Calculated properties

crystal	symmetry	method	remark	result	experiment
Co2Ni3RuP3	Amm2	r²SCAN	the magnetic order is undecided	magnetic moment 0.00 μB/atom	-
SiC: 4H-SiC with 4 C and 1 H added, structure 4216fd	-	our DFT code (PBEsol)	-	net change in energy since the start -0.28 eV	-
B1 ZnO	-	r²SCAN	-	E<sub>form</sub> -1.53 eV/atom	ZnO (P63mc): formation enthalpy -348.28 kJ/mol, or -1.8048 eV/atom (298.15 K)
Y<sub>2</sub>PtO<sub>2</sub> (yttrium platinum oxide)	P-3m1, #164	r²SCAN	-	magnetic moment 0.00 μB/atom	-
HgSnAs2	I-42d	r2SCAN+rVV10	-	E<sub>form</sub> -0.04 eV/atom	-
Cs<sub>6</sub>S<sub>11</sub> (cesium sulfide)	P1, #1	HSE	-	calculated bandgap 2.45 eV	-
CuZnS2	P-4m2	r²SCAN	-	D<sub>calc</sub> 4.36 g/cm^3; energy relative to competing phases 26 meV atom⁻¹; cohesive energy 3.43 eV/atom; density of states at the Fermi level 0.47 per eV per atom	-
strained Al<sub>14</sub>Ga<sub>32</sub>In<sub>2</sub>N<sub>48</sub>:C with ε = −2%	-	VASP (PBEsol, Makov-Payne)	-	energy depth of the (+/−) defect level -0.513 eV; effective Hubbard U of the defect 1.10 eV; optical ionisation energy (E<sub>opt</sub>) 0.621 eV	-
solid solution of 20 mol% GaAs in GaP, Hg-doped at a level of 10^16.5 cm⁻³, grown under hydrogen (10^−1.5 bar, 725 °C, anion share 0.5) and thermally annealed at 375 °C	-	HSE (33% exact exchange) defect energies in mass action	-	log10 p (cm^-3) 16.39; chemical-potential supersaturation -0.00354 eV	-
LaYF<sub>6</sub> (lanthanum yttrium fluoride)	P-6, #174	PBEsol, at the ground state's structure	-	predicted Ce³⁺ 5d level position below the host CBM 0.81 eV	-
Th<sub>3</sub>Cu<sub>4</sub>Sn<sub>4</sub> intermetallic	Immm, #71	GGA-PBEsol	-	E<sub>form</sub> -0.42 eV/atom	-
silicon grown at 1000 °C with gallium and carbon doping concentrations of 10^18 and 10^19 cm⁻³	-	VASP (PBEsol)	-	log10 p (cm^-3) 17.91	-